crystal, symmetry, method, magnetization M [μ_B/atom], experimental value
CsRbHfWB2O9, "P21, #4", r2SCAN, 0.00, -
Y2S3 (yttrium sulfide), "C2/m, #12", r2SCAN, 0.00, -
AlTa3N4, Pm-3m, r2SCAN, 0.00, -
Mo2IrB3, "Cmcm, #63", r²SCAN+rVV10, 0.00, -
Li18BeCl20, P-42m, r2SCAN, 0.00, -
Ga2AlN3, Cmc21, r2SCAN, 0.00, -
TlGa3O6, "Cm, #8", HSE06, 0.00, -
RbCrTiV2O8, "Cm, #8", r²SCAN+U, 0.00, -
CoNi3, "P63/mmc, #194", OFR2, 0.95, "Co0.25Ni0.75 (alloy, fcc, Fm-3m): saturation moment per atom 0.876 μB (298 K)"
Mo3C2H, "Immm, #71", r2SCAN, 0.00, -
RhIr2Sn3, Amm2, r2SCAN, 0.00, -
Sr3Nb4O8Te, "P21/m, #11", PBEsol, 0.00, -
Hf2NbHgB4, "P-6m2, #187", r2SCAN, 0.00, -
tetragonal barium peroxide, -, rev-vdW-DF2, 0.00, -
GeSiTe3, R3m, r²SCAN+rVV10, 0.00, -
delafossite CuRhO2, "R-3m, #166", r²SCAN+U, 0.00, -
Sr4La4Al6HfWO24, "C2/m, #12", r2SCAN, 0.00, -
Mg4CdZnSbAs3, "P3m1, #156", r2SCAN, 0.00, -
Sc3AlO, Pm-3m, r²SCAN+rVV10, 0.00, -
TaMnCo4, "P3m1, #156", r2SCAN, 1.57, -
Cu3Al, "I4/mmm, #139", PBEsol, 0.00, -
AlGe2S4, Fd-3m, r²SCAN+rVV10, 0.00, -
Mg9Ni16O32, "R3, #146", r²SCAN+U, 0.11, -
Cu2BeBS4, "I-42m, #121", r2SCAN, 0.00, -